When a Ga atom (bonded to 4 O; 3.23 Å from the defect) at interstitial H (charge -1; as H on metal; nearest metals In at 1.8 Å, In at 3.0 Å, Ga at 3.1 Å, Ga at 3.2 Å and Ga at 3.2 Å) in a-InGaZnO (In:Ga:Zn = 1:4:1) is calculated with DFT (r2SCAN) (remark: not checked against measurements; a learned potential made the glass; usually not the lowest form at this charge; includes a lasting rearrangement of the glass; without the cell's charged background, about 0.2 eV higher per unit of positive charge; with the core hole its sign may differ), the initial-state Ga 1s binding-energy shift (relative to its element's mean in the defect-free film) is 0.30 eV and the initial-state Ga 1s binding-energy shift (relative to the same atom without the defect) is 0.39 eV.